Computed values

We ran TPSS on Rh3In4 in Cmmm (remark: doubtful: it includes the strain energy of another functional's geometry) and found that its heat of formation is -0.4 eV/atom.
We ran SOGGA on Ca2H3Br in P-3m1 and found that its lowest optical phonon frequency at Γ (imaginary shown as negative) is 111.4 cm^-1, its average ε∞ is 5.468, its isotropically averaged refractive index n(λ → ∞) is 2.338 and its ne − no is -0.236.
We ran rev-vdW-DF2 on Au2SbTe in Amm2 (remark: doubtful: it relaxed to a cell whose proportions differ from the given one's by over 8%) and found that its DOS within ~0.2 eV of EF is 0.475 states/eV per atom and its average Fermi velocity is 8.088 10⁵ m/s.
We ran GGA-PBEsol on Cu2Ni in I4/mmm (uniaxial strain ∥ [110]: -0.8%) and found that its calculated bandgap energy is 0.0 eV.
When Ga4GeAs2Se in I-42m is calculated with r²SCAN, the heat of formation is -0.4 eV/atom.
When Ti4N3 in Cmmm is calculated with r2SCAN+D3(BJ), the V/N is 11 Å3/atom.
When PbGe9 in R3m is calculated with GGA-PBEsol, the calculated bandgap energy is 0.0 eV.
When Ge6SiC in R3m (-0.5% uniaxial strain along [0001]) is calculated with MACE-MPA-0 (machine-learned potential), the lowest optical phonon frequency at Γ (imaginary shown as negative) is 48.40 cm^-1.